Calculated properties

With PET-OMat-S (machine-learned potential), we obtain for the silver titanium sulfide Ag₄TiS₄ [#121] a formation energy of -0.48 eV/atom.
With r2SCAN, we obtain for ordered Mg₀.₆Hg₀.₄O [#12] a formation energy of -1.76 eV/atom.
Calculations on ordered Ga₀.₅Al₀.₅Sb [#10] with PBEsol (remark: without LO-TO splitting) yield an ω_max(Γ) of 371 cm-1.
Calculations on Ta₂PtPd intermetallic [#65] (+1.5% biaxial strain in the (001) plane, other dimensions held) with HSE06 yield a DOS near E_F (about ±0.2 eV) of 0.495 states/eV per atom, an avg. Fermi velocity v_F of 6.457 10⁵ m/s and an average in-plane stress (tensile positive) of 8.465 GPa.